Calculated properties

ScInTe3 (P3m1)
functional: PBE+D3(BJ)
remark: doubtful: the gap is so narrow that the bands may be inverted
direction-averaged hole mass m$_{h}$ (harmonic mean): 0.616 mₑ

Ga$_{3}$AlN$_{4}$ (Amm2), uniaxial strain ∥ [010]: -1%
functional: GGA-PBEsol
direction-averaged hole mass m$_{h}$ (harmonic mean): 0.454 mₑ
total energy per atom referenced to zero strain: 1.044 meV/atom
longitudinal stress in uniaxial tension (+) or compression (−): -2.925 GPa

Si$_{2}$GeN$_{4}$ (P2$_{1}$/m), +2.4% shear deformation between [100] and [010]
functional: GGA-PBE
direction-averaged hole mass m$_{h}$ (harmonic mean): 1.148 mₑ
total energy per atom referenced to zero strain: 1.655 meV/atom
shear stress: 1.951 GPa

NbSI$_{2}$, atomically thin sheet
functional: DFT-LDA
remark: doubtful
direction-averaged hole mass m$_{h}$ (harmonic mean): 4.303 mₑ